Simulation summary

| Crystal | Symmetry | System | Theory | Calculated band gap [eV] | observed |
|---|---|---|---|---|---|
| OsN3O3Br | P63mc | - | r2SCAN+rVV10 | 1.4 | - |
| lanthanum carbide (LaC2) | Fm-3m | on the lattice of LaN2 | r2SCAN-L | 0.0 | unstrained LaC2 (tI6 (CaC2 type), I4/mmm): band gap 0 eV (a metal, no gap) |
| AsNi2GaO6 | R3 | on the lattice of SbNi2GaO6 | GW (G0W0@r2SCAN) | 2.0 | - |
| Ge3Si3N8 | R3 | +1.5% biaxial strain in the (0001) plane | PBEsol | 2.7 | - |
| Pd5NiGe4 | Pm | +0.75% uniaxial strain along [100] | HSE12s | 0.0 | - |
| LaMoN3 | P21/m | -2% biaxial strain in the (001) plane | WC | 1.2 | - |
| Zr6GaP2 | P-62m | +3% biaxial strain in the (0001) plane, other dimensions held | r2SCAN+D3(BJ)-ATM+SOC | 0.0 | - |
| Ca4Ni4Al | C2/m | - | HSE06 | 0.0 | - |